amorphous In-Ga-Zn oxide (In:Ga:Zn = 1:1:2), O atom (bonded to 2 In and 1 Zn; 2.77 Å from the defect) at interstitial H (charge +1; as a hydroxyl; nearest metals In at 2.5 Å, Zn at 2.5 Å, In at 2.7 Å, In at 2.7 Å and Zn at 2.7 Å) by LAK on r²SCAN geometries (remark: such values missed their lab check; a learned potential made the glass) → ¹⁷O NMR quadrupolar coupling parameter C_Q 5.53 MHz
a-InGaZnO4 at a low density of 5.24 g/cm³, O atom (bonded to 4 In at 2.14 to 2.31 Å), defect-free, melt-quenched sample 6 by HSE06 on r²SCAN geometries (remark: such values missed their lab check; a learned potential made the glass) → ¹⁷O NMR quadrupolar coupling parameter C_Q 3.29 MHz
amorphous In-Ga-Zn-O (In:Ga:Zn = 1:3:2), O atom (bonded to 2 Ga and 1 Zn; 3.84 Å from the defect) at an O vacancy holding two H (charge 0; as two H on metals; the missing O was bonded to 2 In and 1 Ga; nearest metals In at 1.8 Å, Ga at 1.8 Å, In at 2.3 Å, Ga at 3.1 Å and Ga at 3.2 Å) by LAK on r²SCAN geometries (remark: such values missed their lab check; a learned potential made the glass) → ¹⁷O NMR quadrupolar coupling parameter C_Q 4.98 MHz
amorphous In-Ga-Zn-O (In:Ga:Zn = 2:1:1), O atom (bonded to 2 In and 1 Zn; 3.14 Å from the defect) at an O vacancy (charge 0; the missing O was bonded to 2 Ga and 1 Zn; nearest metals Ga at 1.4 Å, Ga at 1.5 Å, Zn at 2.1 Å, Ga at 2.8 Å and Ga at 3.7 Å) by LAK on r²SCAN geometries (remark: such values missed their lab check; a learned potential made the glass) → ¹⁷O NMR quadrupolar coupling parameter C_Q 4.26 MHz